## BCl₃ on freestanding 1L-WSe₂, coverage 0.66 × 10¹⁴ cm⁻², molecular state
r²SCAN+rVV10 results
remark: not checked against measurements
adsorption energy, negative when adsorption is favourable: -0.36 eV

## gas-phase dissociation ZnH(NMe2) → Zn(NMe2) + H
r²SCAN-D4//ωB97X-D3(BJ) results
remark: not checked against measurements
bond dissociation energy at 0 K: 3.40 eV

## amorphous SiO₂ bearing 4.1 OH groups per square nanometer, Cl atom (in BCl; bonded to B) of the adsorbed product of the step O-H* + O-BCl2* → (O)2BCl* + HCl (earlier: BCl3 binds at O-H and loses Cl as HCl), adsorbate coverage of 0.69 per nm²
r²SCAN ΔSCF on r²SCAN+rVV10 geometries results
remark: its lab check passed, but had no case like this; one small patch, and a learned potential made the glass; the surface is metastable, as it has a lower form; the product may have lower forms
Cl 2p3/2 XPS peak position on a binding-energy scale zeroed at the adsorbate-free surface's vacuum level and calibrated with one measured line: 205.80 eV

## gas-phase reaction MoOCl4 + SiH3OH → Mo(OSiH3)(OH)Cl4, second reactant: a molecular model of a lone silanol, in its smallest model; surface modeled: silica
r²SCAN-D4//ωB97X-D3(BJ) results
remark: not checked against measurements
ΔHr(T = 298 K): 8.4 kJ/mol

## bare Cu(111), reaction Ru(EtCp)2 → C14H17Ru* + H* (by C-H scission; Ru(EtCp)2 = bis(ethylcyclopentadienyl)ruthenium) at a full inhibitor layer of acetic acid (bound by AcOH → C2H3O2* + ½ H2; 6.7 per nm²), less one molecule per cell,, 1.48 nm² cell
rev-vdW-DF2//r²SCAN+rVV10 results
remark: not checked against measurements; the inhibitors move aside, over an unknown barrier
energy of the adsorbed products relative to the separated reactants: 0.95 eV

## hexagonal indium mononitride, P-for-In substitution (P(In)), defect charge +2, conc. 1E20 cm-3, w/o free-carrier scattering, directional avg.
r²SCAN + T-matrix and Boltzmann transport results
remark: this method missed its lab check on dopants that give free carriers; the defect's scattering is probably a little low
lattice thermal conductivity κL at 200 K: 80.0 W/m-K
lattice thermal conductivity κL at 400 K: 42.7 W/m-K
lattice thermal conductivity κL at 600 K: 29.9 W/m-K

## zinc-blende Ge₀.₅Si₀.₅, Be-for-Ge substitution (Be(Ge)), ordered model, q = -2, n_def = 1×10²⁰ cm⁻³, without phonon-carrier scattering
HSE06 (partly with r²SCAN force constants) + T-matrix and Boltzmann transport results
remark: the same calculation in r2SCAN missed its lab check on dopants that give free carriers; from a small supercell, whose images affect the defect strongly; the real, disordered material conducts heat much less well
average phonon-defect scattering rate at 0.5 THz: 0.0097 ns⁻¹
average phonon-defect scattering rate at 1 THz: 0.15 ns⁻¹
average phonon-defect scattering rate at 1.5 THz: 0.73 ns⁻¹
average phonon-defect scattering rate at 2 THz: 2.3 ns⁻¹
average phonon-defect scattering rate at 3 THz: 16 ns⁻¹
average phonon-defect scattering rate at 4 THz: 58 ns⁻¹

## amorphous mixed oxide of indium, gallium and zinc in the atomic proportions 2:2:1, O atom (bonded to 1 In and 2 Ga; 2.88 Å from the defect) at interstitial H (charge +1; as a hydroxyl; nearest metals Ga at 2.4 Å, Ga at 2.4 Å, In at 2.9 Å, In at 3.1 Å and Ga at 3.1 Å)
HSE06 on r²SCAN geometries results
remark: such values missed their lab check; a learned potential made the glass
oxygen-17 quadrupolar coupling C_Q: 6.50 MHz

## breaking of the silicon–oxygen bond of Si(OSiH₃)₂(OH)-OSiH₃, a cluster mimicking SiO₂, by the F⁻ anion with the NH₄⁺ cation in water, microsolvated by 3 additional H2O, c(preassociated etchant) = 1 mol/L, associative path
PBE0-D3(BJ)/SMD//B3LYP-D4 results
remark: this method missed its lab check; the change with temperature is unreliable
common logarithm of the transition-state theory (TST) rate per bond per second with 1 molar pre-associated etchant at 80 °C: 0.6

## complex of one aluminum vacancy and one oxygen atom substituting for nitrogen at the (213̄0)-oriented 180° domain wall of wurtzite AlN, kinked IDB*, kink spacing 2½ cells, migrating by kink motion, charge state -2, defect at fractional coordinates (0.333, 0.667, 0) and (0.333, 0.667, -0.5) of the nonpolar parent cell, one defect per 82 Å² of wall
r²SCAN on r²SCAN+rVV10 geometries results
remark: not checked against measurements; the defect partly reverses its neighbours; uncorrected for its images' field, which can attract the wall
defect–domain-wall binding energy (positive = attractive): 0.274 eV
magnitude of the energy change of the defect from one domain to the other: 0.833 eV

## Gd,Sc-codoped t-HfO₂ (P42/nmc) with 3.12% Gd and 3.12% Sc on the cation sublattice and 1.56% of O sites vacant for charge compensation, zero stress, one Hf₃₀GdScO₆₃ special quasirandom structure (SQS)
HSE06 on r²SCAN+rVV10 geometries results
remark: not checked against measurements; the tetragonal cell is distorted, and is tetragonal only on average; 4f levels left out
highest occupied level relative to that of the polar Pca2_1 phase, aligned at the anions: 0.00 eV
anion-aligned conduction band edge, with the polar Pca21 phase's conduction band edge as zero: 0.83 eV

## gas-phase dissociation MoO2Cl(NEtMe)⁻ → MoO2Cl⁻ + NEtMe
ωB97M-V//ωB97X-D3(BJ) results
remark: not checked against measurements; a ground state's spin is unsure
dissociation energy at 0 K: 2.76 eV

## gas-phase NbF₅(OH₂) fragmenting into NbF₄(OH₂) and atomic fluorine
r²SCAN-D4//ωB97X-D3(BJ) results
remark: not checked against measurements
bond dissociation energy at 0 K: 5.63 eV

## indium monophosphide (InP) (F4̄3m), As_P at the ISF on the (111) plane, charge state 0, relative to its bulk site
r²SCAN (VASP) results
remark: not checked against measurements
relative defect energy ΔE at a hexagonal (h) site 0.4 Å from the fault mid-plane towards the anion-polar face: 0.000 eV
E_seg (hexagonal stacking, 3.0 Å from the fault midplane toward the cation face): -0.001 eV
site energy E_site in cubic (ABC) stacking at a distance of 3.9 Å from the central plane of the fault in the anion-face direction: 0.001 eV
site energy E_site in cubic (ABC) stacking at a distance of 10.7 Å from the central plane of the fault in the anion-face direction: 0.000 eV

## cyclo-C(CH₃)CH₂CH₂CH₂CH₂_ads at the Rh(111) surface
rev-vdW-DF2 results
remark: some starts fell apart, so it may be short-lived
Bader net charge Q_ads: -0.06 e
ΔΦ upon adsorption (1 adsorbate per 1.01 nm²): -0.88 eV
highest harmonic wavenumber of the adsorbate: 2990 cm⁻¹

## an isolated pair of neutral P and Mn atoms, lowest electronic state found, relative to the separate atoms
scalar-relativistic CCSD(T) results
remark: not checked against measurements
energy relative to the separated atoms at R = 2 Å: -0.600 eV

## clean amorphous InGaZnO₄, Cl atom (bonded to Zn, and to Zn of the surface) of intact adsorbed ZnCl2, adsorbate coverage of 0.86 per nm²
PBEsol ΔSCF on r²SCAN+rVV10 geometries results
remark: not checked against measurements; one small patch, and a learned potential made the glass
Cl 2p3/2 core-level shift (CLS) from the line of Cl bound to Zn in gas-phase ZnCl₂: -1.08 eV

## dissociative ionization of gaseous NbFCl₄ into NbFCl₃ + Cl⁺ + 2 e⁻ by electron impact
ωB97M-V//ωB97X-D3(BJ) results
remark: not checked against measurements
minimum energy thermochemically required for the reaction at 0 K: 15.91 eV

## gas-phase dissociation ZnH(SiMe3)⁺ → Zn(SiMe3)⁺ + H
ωB97M-V//ωB97X-D3(BJ) results
remark: not checked against measurements
dissociation energy at 0 K: 1.10 eV

## borosilicate glass B-O scission by H₃PO₄ (aqueous, cluster model B(OH)₂-OSi(OH)₃), extra explicit waters: 2, etchant: 1 M, mechanism: associative, path: alternative to the lowest found
LC-ωPBE-D3(BJ)/SMD//B3LYP-D4 results
remark: this method missed its lab check
largest free energy barrier at 25 °C measured from the reactants or any preceding minimum: 62.2 kJ/mol

## amorphous Al₂O₃ surface bearing 7.2 OH groups per nm², MoCl5 adsorbed on a full inhibitor layer of 1,2,4-triazole (bound by triazole + OH* → C2H2N3* + H2O; 2.7 per nm²), at a gas pressure of 10 Pa, in a 1.11 nm² simulation cell
transition-state theory on r²SCAN+rVV10 results
remark: not checked against measurements; one patch of a glass that a learned potential made; the slab has a lower form; with estimated vibrations
base-10 logarithm of the equilibrium fractional coverage of the intact adsorbate at 400 °C, without reactions: -1.0

## O-vacancy defect near the interface of an amorphous Al₂O₃ film on amorphous SiO₂, 0.6 Å into the amorphous Al2O3 from interface 1, total charge +2, reaction: H in the O vacancy + H on a nearby anion → the vacancy + H2
HISS results
remark: one path at one site in one model; the H2 is bound to the site; not checked against measurements
activation energy of the forward reaction: 1.24 eV
activation energy for the reverse reaction, Ea,r: 0.24 eV
reaction energy ΔEr (EFS − EIS): 1.00 eV

## B2 RhAl (Pm-3m), averaged over orientations, single crystal with fully diffuse surfaces
r²SCAN + a Boltzmann size-effect model results
remark: not checked against measurements; its bulk resistivity comes from a calculation that missed its lab check
thin-film resistivity at 295 K and 5 nm thickness: 19.6 micro-ohm cm
thin-film resistivity at 295 K and 10 nm thickness: 12.8 micro-ohm cm
thin-film resistivity at 295 K and 20 nm thickness: 8.91 micro-ohm cm
thin-film resistivity at 295 K and 50 nm thickness: 6.19 micro-ohm cm

## gaseous TaCl4(NMe2), name: tetrachloro(dimethylamido)tantalum
r²SCAN-D4//ωB97X-D3(BJ) results
remark: not checked against measurements
ionization energy without geometry relaxation: 9.30 eV
IE_ad: 8.25 eV
vertical electron affinity (VEA): 1.49 eV
electron affinity (adiabatic): 1.80 eV
vertical electron detachment energy of the anion: 2.14 eV